formula  case  functional  remark  result
Ge(100)-(2×1):H with one H bonded to each Ge of every dimer  band of the skeletal bend at N bonded to two C and Hf (mixed with the torsion of CH3 bonded to C; skeletal bend at Hf bonded to Ge and three N; the 3rd highest in wavenumber of 3 such; one mode per cell) at the reacting site after the step Ge-H* + Hf(NEtMe)4 → Ge-Hf(NEtMe)3* + HNEtMe, supercell cross-section 1.3 nm²  rev-vdW-DF2  not checked against measurements; the product may have lower forms  infrared intensity (per cell, field normal to the surface) 0.8 km/mol
α-cristobalite SiO2(101) with 4.9 single silanols per nm²  band of the bend of OH bonded to Si (mixed with the skeletal bend at CH bonded to two C and Hf; Si-O stretch of OH bonded to Si; the lower in wavenumber of 2 such; one mode per cell) at the reacting site after the step O-H* + Hf(MeCp)2Me(OMe) → O-Hf(MeCp)2(OMe)* + CH4, 1.6 nm² cell  r²SCAN+rVV10  not checked against measurements; the product may have lower forms  infrared intensity (per cell, field normal to the surface) 24 km/mol
Si(110) covered with hydrogen except at the reacting site  band of the rock of SiH3 bonded to Si (mixed with the rock of SiH2 bonded to two Si; 2 modes per cell) at the reacting site before the step Si2H5* → SiH* + SiH4(g) (at two bonded surface atoms (Si-Si2H5 and Si-H)), supercell cross-section 1.3 nm²  r²SCAN+rVV10  not checked against measurements; this method's intensities are noisy on Si and Ge, and weak ones by twofold or more  infrared intensity (per cell, field normal to the surface) 17 km/mol
hydroxylated monoclinic HfO2(-111) slab carrying 2.3 terminal OH groups, 2.3 bridging OH groups and 2.3 H2O molecules per square nanometer  band of the wag of OH2 bonded to Hf (mixed with the rock of OH2 bonded to Hf; bend of OH bonded to two Hf; the lower in wavenumber of 2 such; one mode per cell), supercell cross-section 1.3 nm²  PBEsol  not checked against measurements; rough, from few k-points  infrared intensity (per cell, summed over both in-plane directions) 110 km/mol
β-Si3N4(0001) with 6.0 NH2 and 6.0 NH per nm²  band of the twist of NH2 bonded to two Si (mixed with the Mo-N stretch of N bonded to Mo and Si; one mode per cell) at the reacting site after the step N-H* + MoCl5 → N-MoCl4* + HCl, 1.5 nm² cell  PBEsol  not checked against measurements; the product may have lower forms  infrared intensity (per cell, field normal to the surface) 75 km/mol
hydroxylated α-Al2O3(0001), with 15.3 bridging OH per nm²  band of the Al-O stretch of OH bonded to two Al (mixed with the motion of the slab's own bonds; 3 modes per cell) at the reacting site after the step O-H* + HfCl4 → O-HfCl3* + HCl, 1.4 nm² cell  r²SCAN+rVV10  not checked against measurements; the product may have lower forms; less sure, as it couples to atoms that were held  infrared intensity (per cell, field normal to the surface) 15 km/mol
(10-10) face of AlN whose topmost Al atoms each carry one NH2 and whose topmost N atoms each carry one H  band of the wag of NH2 bonded to Al (mixed with the torsion of NH2 bonded to Al; 5 modes per cell) at the reacting site before the step N-H* + HfCl4 → N-HfCl3* + HCl, supercell cross-section 0.9 nm²  PBEsol  not checked against measurements; less sure, as it couples to atoms that were held; rough, from few k-points  infrared intensity (per cell, summed over both in-plane directions) 190 km/mol